the reaction SiCl3N(C(CH3)(NCH3))(CH3)* → Me-amd* + SiCl3* on Si-terminated CoSi2(111), Me-amd: N,N'-dimethylacetamidinate
functional: r2SCAN+rVV10//rev-vdW-DF2
remark: not checked against measurements; a lower, chelated state may have been missed
ΔE of reaction with adsorbates at infinite separation: -1.44 eV

elementary step CH₃C(C)CHC(C)CH₃* + * → CH₃C(C)CH* + CH₃CC* on Ru(0001)
functional: r2SCAN+rVV10//rev-vdW-DF2
remark: not checked against measurements
ΔE of reaction with adsorbates at infinite separation: 0.43 eV

CH₂CHNH₂* → CH₂CHNH* + H* on Al/Ni-terminated NiAl(110)
functional: rev-vdW-DF2
remark: not checked against measurements
ΔE of reaction with adsorbates at infinite separation: -0.17 eV

non-crystalline Si₃N₄ with 4.3 surface NH₂ and 4.3 surface NH per square nanometer, reaction CHO2* + H* → H2 + CO2* at a full inhibitor layer of HCOOH (bound by HCOOH + NH2* → CHO2* + NH3; 4.3 per nm²), 1.16 nm² of surface per supercell
functional: optB88-vdW//r2SCAN+rVV10
remark: r2SCAN+rVV10 missed its lab check on layers' densities and losses; its edge-sharing tetrahedra may be unusually reactive; one patch of a glass that a learned potential made; the gaseous product is hardly bound there; the slab has a lower form
reaction energy ΔE, products in the adsorbed state: 2.93 eV

Nb(110) whose terrace holds 0.8 F atoms per nm², etch step *NbOF2 + *F → NbOF3(g) (the Nb is an adatom, and takes F from the terrace), periodic surface cell, 1.23 nm² in area
functional: RPBE//r2SCAN+rVV10
remark: not checked against measurements; its electronic state is in doubt
ΔE_rxn including desorption of the products: 1.82 eV
reaction energy with the adsorbed products as the final state: 0.59 eV
ΔE_rxn with the product adsorbed in its lowest-energy form found: 0.17 eV

(2×1) Si(100) with one hydrogen atom chemisorbed on each atom of the surface dimers, etch step (*Si)2(*SiH)SiBr + HCl(g) → (*Si)2SiBrCl + *SiH2 (HCl breaking the Si-Si dimer bond), simulation box with 1.18 nm² in-plane area
functional: rev-vdW-DF2//r2SCAN+rVV10
remark: not checked against measurements
product energy relative to the separated reactants: -0.59 eV

bare tungsten(110), reaction [C2H3O2]* + Mo(MeCp)(CO)2(NO) → [C2H3O2]Mo(MeCp)(CO)(NO)* + CO (Mo(MeCp)(CO)2(NO) = dicarbonyl(methylcyclopentadienyl)(nitrosyl)molybdenum) at a full inhibitor layer of acetic acid (bound by AcOH → C2H3O2* + ½ H2; 7.4 per nm²), less one molecule per cell,, 1.48 nm² of surface per supercell
functional: rev-vdW-DF2//r2SCAN+rVV10
remark: not checked against measurements
final-state energy with products adsorbed, relative to reactants at infinite separation: 1.44 eV
ΔE, separated reactants → separated products: 1.54 eV

the reaction CH3OH* → CH3* + OH* on N-terminated ε-TaN(10-11)
functional: RPBE//rev-vdW-DF2
remark: not checked against measurements
ΔE of reaction with adsorbates at infinite separation: -2.01 eV

reaction iPr-amd* → CH3CH(CH2)NC(CH3)NCH(CH3)CH3* + H* on Co(0001), iPr-amd: N,N'-diisopropylacetamidinate
functional: optB88-vdW//rev-vdW-DF2
remark: not checked against measurements
ΔE of reaction with adsorbates at infinite separation: 0.01 eV

clean (111) surface of Rh, reaction F* + BF2* → BF3 (ligand's removal by a reducing agent's fragment; following BF3 → BF2* + F*; the grafted B is bonded to two Rh of the surface), slab model with a 0.99 nm² lateral cell
functional: r2SCAN+rVV10
remark: not checked against measurements; r2SCAN+rVV10's magnetism here may be an artefact
overall reaction energy, products separated: -0.48 eV
ΔE(ads. products), pre-desorption reaction energy: -0.84 eV
energy needed to release the adsorbed product into the gas phase: 0.36 eV

elementary step BH₂OH* + * → BH₂* + OH* on Mo(110)
functional: optB88-vdW//rev-vdW-DF2
remark: not checked against measurements
ΔE of reaction with adsorbates at infinite separation: -0.27 eV

the reaction SiH3N(CH3)2* → N(CH3)2* + SiH3* on Si-terminated NiSi2(111)
functional: r2SCAN+rVV10//rev-vdW-DF2
remark: not checked against measurements
ΔE of reaction with adsorbates at infinite separation: -0.55 eV

SiI₃(ads) → SiI₂(ads) + I(ads) on TiSi(210) (Si termination, b < c < a setting)
functional: optB88-vdW//rev-vdW-DF2
remark: not checked against measurements; an adsorbate has partly split; a bond is so stretched that an adsorbate may be little more than its pieces
ΔE of reaction with adsorbates at infinite separation: -0.26 eV

amorphous SiO₂ surface with an OH density of 4.1 nm⁻², reaction O-[C5H13O2Si]* + Hf(OtBu)4 → O-Hf(OtBu)3* + [C5H13O2Si]OtBu (Hf(OtBu)4 = tetrakis(tert-butoxo)hafnium) at a full inhibitor layer of trimethoxy(propyl)silane (bound by Si(nPr)(OMe)3 + H* → SiC5H13O2* + CH4O; 2.8 per nm²), less one molecule per cell,, 1.45 nm² of surface per supercell
functional: ωB97M-V//r2SCAN+rVV10
remark: not checked against measurements; one patch of a glass that a learned potential made; the separated products may be too high; the slab has a lower form
ΔE, separated reactants → separated products: -0.58 eV

surface reaction CH₃CH₂C(O)CHCCHCH(ads) + O(ads) → CH₃CH₂C(O)CHCCHC(ads) + OH(ads) on Ir(211)
functional: r2SCAN+rVV10//rev-vdW-DF2
remark: not checked against measurements
ΔE of reaction with adsorbates at infinite separation: -0.10 eV

NH* dissociation into H* and N* on the Si-terminated (101̄1) surface of hexagonal MoSi₂
functional: rev-vdW-DF2
remark: not checked against measurements
ΔE of reaction with adsorbates at infinite separation: 0.56 eV

amorphous Ta₂O₅ surface with an OH density of 4.7 nm⁻², reaction O-H* + Hf(NMe2)4 → O-Hf(NMe2)3* + HNMe2 (Hf(NMe2)4 = tetrakis(dimethylamido)hafnium) at a full inhibitor layer of (dimethylamino)trimethylsilane (bound by SiMe3(NMe2) + H* → SiC3H9* + C2H7N; 3.9 per nm²), less one molecule per cell,, 1.27 nm² of surface per supercell
functional: optB88-vdW//r2SCAN+rVV10
remark: not checked against measurements; one patch of a glass that a learned potential made; the slab has a lower form
final-state energy with products adsorbed, relative to reactants at infinite separation: -1.10 eV
ΔE, separated reactants → separated products: -1.09 eV

dissociation of adsorbed SiClI₂ into adsorbed SiI₂ and an adsorbed Cl atom on Si-terminated PtSi(011) (axes b < a < c)
functional: optB88-vdW//rev-vdW-DF2
remark: not checked against measurements; a bond is so stretched that an adsorbate may be little more than its pieces
ΔE of reaction with adsorbates at infinite separation: -0.20 eV

hydroxylated m-ZrO₂(1̄11) with 4.5 bridging OH/nm², reaction O-H* + MoO2Br2 → O-MoO2Br* + HBr, 1.33 nm² of surface per supercell
functional: optB88-vdW//r2SCAN+rVV10
remark: not checked against measurements
final-state energy with products adsorbed, relative to reactants at infinite separation: -2.06 eV
ΔE, separated reactants → separated products: -1.66 eV
energy cost of desorbing the volatile by-product: 0.40 eV

dissociation of adsorbed Mo(NH₃)Br into adsorbed Mo(NH₃) and Br on Mo/N-terminated β-Mo₂N(001)
functional: rev-vdW-DF2
remark: this method puts whole depositions too far uphill
ΔE of reaction with adsorbates at infinite separation: 0.04 eV

hydroxylated (0001) surface of α-Al₂O₃ with a bridging OH density of 15.3 nm⁻², reaction O-H* + O-SiH2(NHtBu)* → (O)2SiH2* + tBuNH2 (later ligand exchange; following O-H* + SiH2(NHtBu)2 → O-SiH2(NHtBu)* + tBuNH2; the grafted Si is bonded to one O of the surface), slab model with a 1.37 nm² lateral cell
functional: rev-vdW-DF2//r2SCAN+rVV10
remark: not checked against measurements; the by-product is still bonded
ΔE(ads. products), pre-desorption reaction energy: 0.46 eV

C₂H₅(ads) → CH₃(ads) + CH₂(ads) on mixed-terminated (Ni/Si) NiSi(111)
functional: rev-vdW-DF2
remark: not checked against measurements
ΔE of reaction with adsorbates at infinite separation: -0.32 eV

reaction CN* → C* + N* on Si-terminated Mo₅Si₃(110)
functional: RPBE//rev-vdW-DF2
remark: not checked against measurements
ΔE of reaction with adsorbates at infinite separation: 0.29 eV

bare TiN(100), reaction Mo(C6H6)2 → C12H11Mo* + H* (by C-H scission, on the surface's metal atoms) at a full inhibitor layer of butanethiol (bound by BuSH → C4H9S* + ½ H2; 5.6 per nm²), less one molecule per cell,, 1.78 nm² cell
functional: rev-vdW-DF2//r2SCAN+rVV10
remark: not checked against measurements; a spectator ligand has slipped on or left its metal; a structure isn't fully relaxed; other bonds change too; the inhibitors move aside, over an unknown barrier; the reference layer relaxed to a lower form
final-state energy with products adsorbed, relative to reactants at infinite separation: 3.20 eV

reaction cyclo[CH(SiH)CHCHCHCH]* → (Cp)* + SiH* on Si-terminated ZrSi2(021) (axes c < a < b)
functional: optB88-vdW//rev-vdW-DF2
remark: not checked against measurements
ΔE of reaction with adsorbates at infinite separation: -0.46 eV

dissociation of adsorbed AlH₃Cl into AlH₃* and Cl* on Al-terminated Al₃Ti(110)
functional: optB88-vdW//rev-vdW-DF2
remark: this method puts whole depositions too far uphill
ΔE of reaction with adsorbates at infinite separation: 0.11 eV

reaction cyclo[C(CH3)CH2CH2CHCH]* → MeCpH* + H* on Pt(111), MeCpH: 1-methylcyclopentadiene
functional: RPBE//rev-vdW-DF2
remark: not checked against measurements
ΔE of reaction with adsorbates at infinite separation: -0.08 eV

dissociation of adsorbed C₂H₄ into 2 adsorbed CH₂ on the Al/Sc-terminated Al₃Sc(111) surface
functional: RPBE//rev-vdW-DF2
remark: not checked against measurements
ΔE of reaction with adsorbates at infinite separation: -0.46 eV

amorphous HfO₂ surface with an OH density of 6.7 nm⁻², reaction O-H* + Hf(NMe2)4 → O-Hf(NMe2)3* + HNMe2 (Hf(NMe2)4 = tetrakis(dimethylamido)hafnium) at a full inhibitor layer of hexamethyldisilazane (bound by SiMe3(NHSiMe3) + H* → SiC3H9* + SiC3H11N; 2.5 per nm²), 1.19 nm² of surface per supercell
functional: ωB97M-V//r2SCAN+rVV10
remark: not checked against measurements; a surface atom is drawn up, over an unknown barrier; one patch of a glass that a learned potential made
final-state energy with products adsorbed, relative to reactants at infinite separation: -0.76 eV
ΔE, separated reactants → separated products: -0.16 eV

dissociation of adsorbed SiH₃Cl into SiH₂Cl* and H* on Si-terminated Mo₃Si(110)
functional: rev-vdW-DF2
remark: not checked against measurements
ΔE of reaction with adsorbates at infinite separation: 0.25 eV